Calculated properties

Crystal & Space group & Case & Method & Result & experimental value \\
\hline
β-cesium tin tribromide & - & -1.5% biaxial strain in the (001) plane & GGA-PBEsol & theoretical minimum direct band gap 0.346 eV & - \\
TlIF₆ & R3̄m, No. 166 & on the lattice of CsIF6 & HSEsol & theoretical minimum direct band gap 4.826 eV; median energy of optical excitations 9.154 eV & - \\
GeTi₄C₄Sn & I4̄, No. 82 & - & HSE & theoretical minimum direct band gap 1.031 eV & - \\
Mg₂SnZnSe₄ & C2/m, No. 12 & - & r2SCANh & theoretical minimum direct band gap 2.029 eV & - \\
In2Al5P3As4 & R3m & at 4 GPa & GGA-PBEsol & theoretical minimum direct band gap 1.206 eV & - \\
RbYS₂ & R3̄m, No. 166 & - & HSE06@PBE & theoretical minimum direct band gap 4.099 eV & - \\
Xe (xenon) & Im3̄m, No. 229 & - & LDA+SOC & theoretical minimum direct band gap 5.383 eV & Xe (solid, Fm-3m): band gap 9.3 eV (55 K) \\
Ti4Co3IrP4 & P-43m & - & HSE & theoretical minimum direct band gap 1.584 eV; median energy of optical excitations 4.725 eV & - \\